adsorbate-free Si(001)-(2×1) strained biaxially by +1.5% in the surface plane, reaction SiH2Cl2(g) → SiH2Cl* + Cl* (dissociative adsorption; the two halves go to the two atoms of one dimer) at whichever two nearby dimer atoms give the lowest path (bare Si and bare Si), lateral cell area of 2.44 nm² | HSE06-D3(BJ)//r²SCAN+rVV10 (remark: r2SCAN+rVV10 missed its lab check on barriers; a barrierless path may exist) | barrier height referenced to the adsorbed state: 0.10 eV | transition state energy with respect to the isolated reactants: -0.45 eV | barrier for the reverse reaction: 2.11 eV | overall activation energy, largest rise from any state to a later one: 0.10 eV
SiO2 (amorphous, dried, strained exposed Si, 1.4 free OH/nm²), reaction O-H* + SiHCl3 → O-SiHCl2* + HCl, slab cell with a surface area of 1.45 nm² | rev-vdW-DF2//r²SCAN+rVV10 (remark: r2SCAN+rVV10 missed its lab check on barriers; a higher saddle may lie on the way; one patch of a glass that a learned potential made; the slab has a lower form) | surface reaction barrier starting from the adsorbed state: 0.89 eV | TS energy relative to separated reactants: 0.38 eV